Simulation summary

crystal; system; method; remark; result
amorphous In-Ga-Zn oxide (In:Ga:Zn = 5:1:3); "O atom (bonded to 1 In, 1 Ga and 1 Zn; to 2 In, 1 Ga and 1 Zn without the defect; 3.17 Å from the defect) at interstitial H (charge -1; as a hydroxyl; nearest metals Ga at 2.4 Å, Ga at 2.6 Å, Zn at 2.6 Å, In at 2.7 Å and In at 2.8 Å)"; LAK on r2SCAN geometries; "such values missed their lab check; a learned potential made the glass; it may ionize in a larger cell; metals trap two of the electrons, and in HSE06 such forms are almost never as stable as charge +1; includes a lasting rearrangement of the glass"; ¹⁷O C_Q 5.08 MHz
gas-phase reaction ZnH(iBu) → ZnH2 + Me2C=CH2; -; transition-state theory on ωB97M-V//PBE0-D3(BJ); not checked against measurements; "log10 k_uni (s⁻¹) in the high-pressure limit at 200 °C -5.9; log10 k_uni (s⁻¹) in the high-pressure limit at 300 °C -2.6; log10 k_uni (s⁻¹) in the high-pressure limit at 400 °C -0.2"